{"compound": "bilayer of GaSe-type In2SSe (S-In-In-Se from the bottom) in AbbA BccB stacking", "system": "sites lettered from the bottom, anions in capitals", "method": "HSE06-D3(BJ) on r²SCAN+rVV10 geometries", "remark": "not checked against measurements", "electrostatic potential of the top vacuum region relative to the bottom one [mV]": 352.3}
{"compound": "AbC BaC-stacked SnSSe on ZrS₂, with SnSSe ordered Se-Sn-S from the bottom", "system": "sites lettered from the bottom, anions in capitals, strained to a common lattice", "method": "optB86b-vdW", "remark": "not checked against measurements", "electrostatic potential of the top vacuum region relative to the bottom one [mV]": -305.2, "rigid-layer shear mode frequency [cm^-1]": 12.9, "ω_LBM (rigid layers) [cm^-1]": 33.9}
{"compound": "bilayer of GaSe-type GaInS2 (S-In-Ga-S from the bottom) on PtSe2 in AbC CaaC stacking", "system": "sites lettered from the bottom, anions in capitals, strained to a common lattice", "method": "rev-vdW-DF2", "remark": "not checked against measurements", "electrostatic potential of the top vacuum region relative to the bottom one [mV]": 323.2}
{"compound": "a bilayer of PtSSe (S-Pt-Se from the bottom) on GaS in AbbA CaB stacking", "system": "sites lettered from the bottom, anions in capitals, strained to a common lattice", "method": "optB86b-vdW", "remark": "not checked against measurements", "electrostatic potential of the top vacuum region relative to the bottom one [mV]": 597.7, "rigid-layer shear mode frequency [cm^-1]": 16.8, "ω_LBM (rigid layers) [cm^-1]": 29.3}
{"compound": "bilayer of α-In2Se3-type Al2Se3 (fourfold side down) in AbBcA AbBcA stacking", "system": "sites lettered from the bottom, anions in capitals", "method": "rev-vdW-DF2", "remark": "not checked against measurements; rough, as the gap is nearly or fully closed", "electrostatic potential of the top vacuum region relative to the bottom one [mV]": -3296.5}
{"compound": "antiparallel bilayer of H-WTe2 on HfS2 midway between AbC AcA and AbC BaB stacking", "system": "sites lettered from the bottom, anions in capitals, strained to a common lattice", "method": "rev-vdW-DF2", "remark": "not checked against measurements; rough, as the gap is nearly or fully closed", "electrostatic potential of the top vacuum region relative to the bottom one [mV]": 451.6}
{"compound": "AbC BaC-stacked HfSSe on HfSe₂, with HfSSe ordered S-Hf-Se from the bottom", "system": "sites lettered from the bottom, anions in capitals, strained to a common lattice", "method": "optB86b-vdW", "remark": "not checked against measurements", "electrostatic potential of the top vacuum region relative to the bottom one [mV]": -60.9, "rigid-layer shear mode frequency [cm^-1]": 11.8, "ω_LBM (rigid layers) [cm^-1]": 27.9}
{"compound": "bilayer of GaSe-type Ga2SSe (S-Ga-Ga-Se from the bottom) on GaSe in AbbA CaaC stacking", "system": "sites lettered from the bottom, anions in capitals, strained to a common lattice", "method": "rev-vdW-DF2", "remark": "not checked against measurements", "electrostatic potential of the top vacuum region relative to the bottom one [mV]": 251.1, "rigid-layer shear mode frequency [cm^-1]": 13.6, "ω_LBM (rigid layers) [cm^-1]": 25.7}
{"compound": "AbA BcB-stacked Janus bilayer MoSSe (S-Mo-Se/Se-Mo-S)", "system": "at +2% biaxial strain, sites lettered from the bottom, anions in capitals", "method": "optB86b-vdW", "remark": "not checked against measurements", "electrostatic potential of the top vacuum region relative to the bottom one [mV]": -46.0, "rigid-layer shear mode frequency [cm^-1]": 19.2, "ω_LBM (rigid layers) [cm^-1]": 31.9, "energy spacing between the highest and second-highest valence bands at K [meV]": 53, "V_top − V_bottom (mean electrostatic potential at each layer's atoms) [mV]": -43.6}
{"compound": "antiparallel bilayer of CdI2-type ZnBr2 on ZrS2 midway between AbC AcB and AbC BaC stacking", "system": "sites lettered from the bottom, anions in capitals, strained to a common lattice", "method": "HSE06-D3(BJ) on r²SCAN+rVV10 geometries", "remark": "not checked against measurements", "electrostatic potential of the top vacuum region relative to the bottom one [mV]": 60.3}
{"compound": "bilayer of GaSe-type Ga2SSe (S-Ga-Ga-Se from the bottom) on PtSe2 in AbC CaaC stacking", "system": "sites lettered from the bottom, anions in capitals, strained to a common lattice", "method": "rev-vdW-DF2", "remark": "not checked against measurements", "electrostatic potential of the top vacuum region relative to the bottom one [mV]": 337.0}
{"compound": "bilayer of GaSe-type Ga2SeTe (Te-Ga-Ga-Se from the bottom) on ZrSe2 in AbC BaaB stacking", "system": "sites lettered from the bottom, anions in capitals, strained to a common lattice", "method": "rev-vdW-DF2", "remark": "not checked against measurements; rough, as the gap is nearly or fully closed", "electrostatic potential of the top vacuum region relative to the bottom one [mV]": -20.6, "rigid-layer shear mode frequency [cm^-1]": 10.5, "ω_LBM (rigid layers) [cm^-1]": 27.0}
{"compound": "bilayer of GaSe-type GaInSe2 (Se-Ga-In-Se from the bottom) in AbbA CaaC stacking", "system": "sites lettered from the bottom, anions in capitals", "method": "rev-vdW-DF2", "remark": "not checked against measurements", "electrostatic potential of the top vacuum region relative to the bottom one [mV]": -359.6, "rigid-layer shear mode frequency [cm^-1]": 12.5, "ω_LBM (rigid layers) [cm^-1]": 23.7}
{"compound": "bilayer van der Waals heterostructure of MgBr₂ on GaSe with parallel AbbA CaB stacking", "system": "sites lettered from the bottom, anions in capitals, strained to a common lattice", "method": "rev-vdW-DF2", "remark": "not checked against measurements", "electrostatic potential of the top vacuum region relative to the bottom one [mV]": 125.7, "rigid-layer shear mode frequency [cm^-1]": 13.6, "ω_LBM (rigid layers) [cm^-1]": 27.5}
{"compound": "180°-twisted heterobilayer of CdCl₂ atop ZrSe₂ with the stacking sequence AbC BaC", "system": "sites lettered from the bottom, anions in capitals, strained to a common lattice", "method": "optB86b-vdW", "remark": "not checked against measurements", "electrostatic potential of the top vacuum region relative to the bottom one [mV]": 32.5, "rigid-layer shear mode frequency [cm^-1]": 13.2, "ω_LBM (rigid layers) [cm^-1]": 31.0}
{"compound": "monolayer SnSSe on monolayer GaSe, S-Sn-Se from the bottom, in AbbA BaC stacking", "system": "sites lettered from the bottom, anions in capitals, strained to a common lattice", "method": "rev-vdW-DF2", "remark": "not checked against measurements", "electrostatic potential of the top vacuum region relative to the bottom one [mV]": 170.2, "rigid-layer shear mode frequency [cm^-1]": 14.9, "ω_LBM (rigid layers) [cm^-1]": 28.0}
{"compound": "a 6-layer stack of MoS2 in AbA BcB CaC AbA CaC BcB stacking", "system": "sites lettered from the bottom, anions in capitals", "method": "HSE06-D3(BJ) on r²SCAN+rVV10 geometries", "remark": "not checked against measurements", "electrostatic potential of the top vacuum region relative to the bottom one [mV]": -51.9, "OOP 2D polarization (positive when pointing up) [pC/m]": -0.460}
{"compound": "AbA BcB-stacked Janus bilayer WSSe (S-W-Se/Se-W-S)", "system": "at +4% biaxial strain, sites lettered from the bottom, anions in capitals", "method": "HSE06-D3(BJ) on r²SCAN+rVV10 geometries", "remark": "not checked against measurements", "electrostatic potential of the top vacuum region relative to the bottom one [mV]": -46.0}
{"compound": "180°-twisted heterobilayer of MgCl₂ atop SnS₂ with the stacking sequence AbC AcB", "system": "sites lettered from the bottom, anions in capitals, strained to a common lattice", "method": "HSE06-D3(BJ) on r²SCAN+rVV10 geometries", "remark": "not checked against measurements", "electrostatic potential of the top vacuum region relative to the bottom one [mV]": 65.5}
{"compound": "bilayer of GaSe-type GaInS2 (S-Ga-In-S from the bottom) on GaSe midway between AbbA BaaB and AbbA CbbC stacking", "system": "sites lettered from the bottom, anions in capitals, strained to a common lattice", "method": "rev-vdW-DF2", "remark": "not checked against measurements", "electrostatic potential of the top vacuum region relative to the bottom one [mV]": -336.3}
{"compound": "ZrSSe (S-Zr-Se from the top) on ZrS₂ in the AbC BcA stacking", "system": "sites lettered from the bottom, anions in capitals, strained to a common lattice", "method": "HSE06-D3(BJ) on r²SCAN+rVV10 geometries", "remark": "not checked against measurements", "electrostatic potential of the top vacuum region relative to the bottom one [mV]": 64.6}
{"compound": "bilayer of GaSe-type Ga2SSe (Se-Ga-Ga-S from the bottom) on GaS in AbbA CaaC stacking", "system": "sites lettered from the bottom, anions in capitals, strained to a common lattice", "method": "optB86b-vdW", "remark": "not checked against measurements", "electrostatic potential of the top vacuum region relative to the bottom one [mV]": -217.8, "rigid-layer shear mode frequency [cm^-1]": 15.3, "ω_LBM (rigid layers) [cm^-1]": 28.4}
{"compound": "bilayer of GaSe-type Ga2SSe (S-Ga-Ga-Se from the bottom) in AbbA BccB stacking", "system": "sites lettered from the bottom, anions in capitals", "method": "HSE06-D3(BJ) on r²SCAN+rVV10 geometries", "remark": "not checked against measurements", "electrostatic potential of the top vacuum region relative to the bottom one [mV]": 412.4}
{"compound": "antiparallel bilayer of Sb2Te3 in AbCaB CbAcB stacking", "system": "sites lettered from the bottom, anions in capitals", "method": "r²SCAN+rVV10", "remark": "not checked against measurements", "electrostatic potential of the top vacuum region relative to the bottom one [mV]": 44.7, "V_top − V_bottom (mean electrostatic potential at each layer's atoms) [mV]": 45.0, "bottom-to-top interlayer electron transfer Δn [×10¹² cm⁻²]": -1.65}